DFT results

1. TbTa2Os2(001) surface in I4/mmm: DFT-r2SCAN work function Φ 3.42 eV
2. Ta5N6 in P63/mcm, (10-12) surface: DFT-PBEsol work function Φ 3.53 eV